First-principles data

Compound  Space group  Theory  Shear modulus [GPa]  Young's modulus [GPa]
trigonal Ti₁₁Ta₇Sn₉C₁₂ (titanium tantalum tin carbide)  P31m, #157  r²SCAN  98  244
monoclinic Hf₃AlC₂ (hafnium aluminum carbide)  C2/m, #12  r²SCAN  134  319